monoclinic hafnium(IV) oxide (P2$_1$/c), H$_\text{i}$-La$_\text{Hf}$ complex, net spin moment: 1 μB for charge +1, 0 μB for charge 0, metastable defect configuration for charge 0 by HSE06 hybrid DFT → E(1+/0) - E$_{VBM}$ 0.58 eV, donor ionization energy (1+/0) 5.14 eV